{"formula": "melt-quenched amorphous InGaZnO4 (quench rate 270 K/ps)", "case": "In atom (bonded to 5 O; to 6 O without the defect; 3.68 Å from the defect) at an O vacancy holding one H (charge -1; as H on metal; the missing O was bonded to 2 In and 2 Zn; nearest metals Zn at 1.9 Å, In at 2.0 Å, In at 2.5 Å, Zn at 2.8 Å and In at 3.5 Å)", "xc": "r²SCAN", "remark": "not checked against measurements; a learned potential made the glass; metals trap two of the electrons, and in HSE06 such forms are almost never as stable as charge +1; includes a lasting rearrangement of the glass; without the cell's charged background, about 0.2 eV higher per unit of positive charge; with the core hole its sign may differ", "initial-state In 1s binding-energy shift (relative to its element's mean in the defect-free film) [eV]": 0.44, "initial-state In 1s binding-energy shift (relative to the same atom without the defect) [eV]": -0.05}
{"formula": "elemental silicon-I", "case": "substitutional Ag (AgSi), charge -1, spin 1, about C3v symmetry, nucleus: Si with 4 Si at 2.35 to 2.36 Å, 3.85 Å from the atom with the most spin, mean of 6 alike", "xc": "HSE", "remark": "the ground state is unsure; the isotropic part lacks core polarization", "principal ²⁹Si hyperfine value (smallest in size) [MHz]": -3.55, "principal ²⁹Si hyperfine value (middle in size) [MHz]": -4.04, "principal ²⁹Si hyperfine value (largest in size) [MHz]": -9.04}
{"formula": "Rh5 cluster on W(110)", "case": "lowest heaped or upright form", "xc": "r²SCAN+rVV10", "shortest Rh-Rh distance within the cluster [Å]": 2.52, "shortest distance to a surface W atom [Å]": 2.41, "net Bader charge on the cluster [e]": -2.12, "net Hirshfeld spin moment on the cluster [μB]": 0.0, "adhesion energy against the free cluster frozen in this shape (positive if bound) [eV]": 17.29}
{"formula": "beta-trisilicon tetranitride", "case": "Ir at the Si position (IrSi), in its lowest form at each charge", "xc": "DD-r²SCAN", "remark": "not checked against measurements", "relaxation volume (charge +1, Fermi level at the valence band top) [Å³]": 5.7, "relaxation volume (charge +1, Fermi level at the conduction band bottom) [Å³]": 8.0, "slope of the formation energy with tensile biaxial strain in the (001) plane (charge +1, Fermi level at the valence band top) [meV/%]": -105, "slope of the formation energy with tensile strain under uniaxial stress along [100] (charge +1, Fermi level at the valence band top, minimum over orientations) [meV/%]": -96, "slope of the formation energy with tensile strain under uniaxial stress along [100] (charge +1, Fermi level at the valence band top, maximum over orientations) [meV/%]": 29}
{"formula": "quartz (silicon dioxide)", "sg": "P3221", "case": "N at the O position neighboring C at the Si position (NO–CSi), charge 0, spin 1/2, about C1 symmetry, nucleus: C with 3 O at 1.39 Å and 1 N at 1.43 Å, part of the defect, 1.43 Å from the atom with the most spin", "xc": "PBEsol on HSE06 geometries", "isotropic ¹³C hyperfine coupling a [MHz]": -25.0, "axial ¹³C hyperfine coupling b (A∥ = a + 2b) [MHz]": 1.97, "net spin on the atom (in its Voronoi cell) [electrons]": -0.005}
{"formula": "CHCH(O)CHC adsorbed on Ru(0001)", "xc": "rev-vdW-DF2", "shortest bond from adsorbate C to surface Ru [Å]": 2.00, "shortest bond from adsorbate O to surface Ru [Å]": 2.04, "longest C-C bond length within the adsorbate [Å]": 1.56, "longest C-H bond length within the adsorbate [Å]": 1.12, "C-O bond length within the adsorbate [Å]": 1.49}
{"formula": "gas-phase dissociative electron attachment e⁻ + Al(iPr) → Al + iPr⁻", "xc": "ωB97M-V//ωB97X-D3(BJ)", "remark": "not checked against measurements", "thermochemical threshold energy at 0 K [eV]": 2.90}
{"formula": "OSG (SiCOH) with a Si-CH2-Si to Si-O-Si ratio of 1:3 (Si32C16O48H32 cell)", "case": "reaction Si-O + HCl → Si-Cl + H-O of one molecule with one Si-O bond, at one 1.63 Å bond picked for a low transition state, with the attacked Si bonded to 2 O and 2 C, and the leaving O to 2 Si at an angle of 134° to the bond", "xc": "transition-state theory on r²SCAN+rVV10", "remark": "not checked against measurements; the glass is a bond-switching model; may be several orders of magnitude too high; the attacked bond doesn't fully break; no tunnelling or back reaction", "log10 of the rate constant in s⁻¹ (once the molecule is beside the bond, 25 °C)": -11.3, "log10 of the rate per bond in s⁻¹ (in equilibrium with the gas at 1 bar, 25 °C)": -11.5}